According to rev-vdW-DF2, Ni(CH3NC(CH3)NCH2)(Me-amd) adsorbed on Ni(111) (Me-amd: N,N'-dimethylacetamidinate) has a shortest bond from adsorbate Ni to surface Ni of 2.48 Å, a shortest bond from adsorbate C to surface Ni of 1.98 Å, a shortest bond from adsorbate N to surface Ni of 1.93 Å, a longest Ni-N bond length within the adsorbate of 1.96 Å, a longest C-N bond length within the adsorbate of 1.47 Å and a C-C bond length within the adsorbate of 1.51 Å.